formula	system	functional	remark	ALD window start temperature (temperature scan 50 to 400 °C) [°C]
thermal ALD of Ru on Ru(10-15) using (ethylbenzene)(1,3-cyclohexadiene)Ru(0) followed by H₂O	doses: 10 Pa for 2 s then 100 Pa for 10 s, with 5 s purges, PhEt: ethylbenzene, chd: 1,3-cyclohexadiene	a mean-field microkinetic model on rev-vdW-DF2 (worse than guessing on published processes)	this model missed its lab check; every site acts as a step edge in the model; the precursor already loosens a ligand as it lands; the model has no sink for the precursor's carbon, so any that stays limits growth; rests on which adsorbates are assumed to crowd each other; the precursor may go on decomposing, so the real window may end far lower; the film may be impure; by-products leave only because the model's crowding weakens their binding	250